clean (110) facet of W, HfCl4 adsorbed on a full inhibitor layer of benzaldehyde (bound by benzaldehyde → C7H5O* + ½ H2; 2.0 per nm²), less one molecule per cell,, in-plane cell area 1.48 nm²
functional: optB88-vdW//r2SCAN+rVV10
remark: not checked against measurements
molecular adsorption energy (negative if bound): -2.64 eV

amorphous SiO2 film surface with an areal OH density of 4.1/nm², (2,4-dimethylpentadienyl)(ethylcyclopentadienyl)ruthenium adsorbed on a full inhibitor layer of trimethoxy(propyl)silane (bound by Si(nPr)(OMe)3 + H* → SiC5H13O2* + CH4O; 2.8 per nm²), in-plane cell area 1.45 nm²
functional: rev-vdW-DF2//r2SCAN+rVV10
remark: not checked against measurements; one patch of a glass that a learned potential made; the slab has a lower form
molecular adsorption energy (negative if bound): -0.60 eV

a-Si3N4 with 4.3 NH2/nm² and 4.3 NH/nm², (cyclopentadienyl)trimethoxohafnium adsorbed on a full inhibitor layer of acetylacetone (enol) (bound by Hacac + NH2* → C5H7O2* + NH3; 3.4 per nm²), less one molecule per cell,, in-plane cell area 1.16 nm²
functional: ωB97M-V//r2SCAN+rVV10
remark: not checked against measurements; one patch of a glass that a learned potential made; the slab has a lower form
molecular adsorption energy (negative if bound): -0.84 eV

clean (0001) facet of Ru, tetrakis(dimethylamido)hafnium adsorbed on a full inhibitor layer of ethanol (bound by EtOH → C2H5O* + ½ H2; 5.7 per nm²), in-plane cell area 1.57 nm²
functional: rev-vdW-DF2//r2SCAN+rVV10
remark: not checked against measurements
molecular adsorption energy (negative if bound): -0.54 eV

bare Cu(111), isopropoxodimethylaluminium adsorbed, 0.88 nm² cell
functional: optB88-vdW//r2SCAN+rVV10
remark: not checked against measurements
molecular adsorption energy (negative if bound): -1.29 eV

amorphous HfO2 film surface with an areal OH density of 6.7/nm², MoCl5 adsorbed, in-plane cell area 1.19 nm²
functional: ωB97M-V//r2SCAN+rVV10
remark: not checked against measurements; includes a rearrangement of the surface; one patch of a glass that a learned potential made
molecular adsorption energy (negative if bound): -3.12 eV

amorphous Al2O3 with 7.2 OH per nm², Mo(CO)6 adsorbed on a full inhibitor layer of pyridine (bound by pyridine → pyridine*; 0.9 per nm²), 1.11 nm² cell
functional: r2SCAN+rVV10
remark: not checked against measurements; one patch of a glass that a learned potential made; the slab has a lower form
molecular adsorption energy (negative if bound): -0.89 eV

clean (110) facet of Mo, HfCl4 adsorbed, in-plane cell area 1.12 nm²
functional: optB88-vdW//r2SCAN+rVV10
remark: not checked against measurements
molecular adsorption energy (negative if bound): -2.82 eV

bare TiN(100) surface, bis(tert-butylimido)bis(dimethylamido)molybdenum adsorbed on a full inhibitor layer of butanal (bound by butanal → C4H7O* + ½ H2; 5.6 per nm²), in-plane cell area 1.78 nm²
functional: optB88-vdW//r2SCAN+rVV10
remark: not checked against measurements; its electronic state is in doubt
molecular adsorption energy (negative if bound): -1.01 eV